{"compound": "Co6NiTa2V2", "space_group": "P3m1", "system": "-4.5% biaxial strain in the (0001) plane", "method": "rMS-RPBEl", "mean density of states in a window of roughly ±0.4 eV centred on E_F [states/eV per atom]": 0.766}
{"compound": "Sr4Ca4Mg3Ag", "space_group": "P1, #1", "method": "SCAN+rVV10", "mean density of states in a window of roughly ±0.4 eV centred on E_F [states/eV per atom]": 0.989}
{"compound": "Cu4In3Sn3Sb2", "space_group": "R3m, #160", "system": "with the lattice vectors of Au4In3Sn3Sb2", "method": "HSE06 hybrid DFT", "mean density of states in a window of roughly ±0.4 eV centred on E_F [states/eV per atom]": 0.400}
{"compound": "ScHf2Fe9", "space_group": "R-3m, #166", "system": "-4.5% [0001] uniaxial strain", "method": "r2SCAN meta-GGA", "mean density of states in a window of roughly ±0.4 eV centred on E_F [states/eV per atom]": 0.582, "spin polarization near E_F [%]": -7.04, "max. atomic spin moment m_s [μB]": 2.429}
{"compound": "Ni2MnFe", "space_group": "Pmm2, #25", "method": "HSE12", "mean density of states in a window of roughly ±0.4 eV centred on E_F [states/eV per atom]": 0.296, "spin polarization near E_F [%]": -30.33, "max. atomic spin moment m_s [μB]": 3.849}
{"compound": "Ag7Ni2Sn3", "space_group": "P3m1, #156", "method": "r2SCAN meta-GGA", "mean density of states in a window of roughly ±0.4 eV centred on E_F [states/eV per atom]": 0.513, "spin polarization near E_F [%]": -25.68, "max. atomic spin moment m_s [μB]": 0.486}
{"compound": "Cu2ZnSnS4", "space_group": "Aem2", "method": "r2SCAN meta-GGA", "mean density of states in a window of roughly ±0.4 eV centred on E_F [states/eV per atom]": 0.210}
{"compound": "Fe3Pt2PdNi6", "space_group": "Pmm2", "system": "at 10 GPa", "method": "DFT-LDA", "mean density of states in a window of roughly ±0.4 eV centred on E_F [states/eV per atom]": 1.027, "spin polarization near E_F [%]": -51.84, "max. atomic spin moment m_s [μB]": 2.865}
{"compound": "GeW4Se10", "space_group": "P-3m1, #164", "method": "r2SCAN+rVV10", "mean density of states in a window of roughly ±0.4 eV centred on E_F [states/eV per atom]": 0.411}
{"compound": "B7N3As2Sb2", "space_group": "R3m, #160", "method": "HSE06 hybrid DFT", "mean density of states in a window of roughly ±0.4 eV centred on E_F [states/eV per atom]": 0.064}
{"compound": "SrIrIn", "space_group": "Pnma, #62", "method": "vdW-DF-cx", "mean density of states in a window of roughly ±0.4 eV centred on E_F [states/eV per atom]": 0.458}
{"compound": "Zr4SSe6Te", "space_group": "P3m1, #156", "method": "HSE06+D3(BJ)", "mean density of states in a window of roughly ±0.4 eV centred on E_F [states/eV per atom]": 0.143}
{"compound": "CoCu4Al7", "space_group": "Cmm2, #35", "system": "at 8 GPa", "method": "rSCAN", "mean density of states in a window of roughly ±0.4 eV centred on E_F [states/eV per atom]": 0.357}
{"compound": "Mg4ZrTaFe2Rh8", "space_group": "I4/mmm, #139", "method": "DFT (PBEsol)", "remark": "doubtful: the average over energy may be far from the value at the Fermi level itself, and can even change the other way", "mean density of states in a window of roughly ±0.4 eV centred on E_F [states/eV per atom]": 0.474, "spin polarization near E_F [%]": -43.49}
{"compound": "YMn3Ga9", "space_group": "C2/m, #12", "method": "HSE06 hybrid DFT", "mean density of states in a window of roughly ±0.4 eV centred on E_F [states/eV per atom]": 0.306, "spin polarization near E_F [%]": -23.13, "max. atomic spin moment m_s [μB]": 3.534}
{"compound": "Cd3S2Te", "space_group": "P-3m1", "method": "optB88-vdW", "mean density of states in a window of roughly ±0.4 eV centred on E_F [states/eV per atom]": 0.202}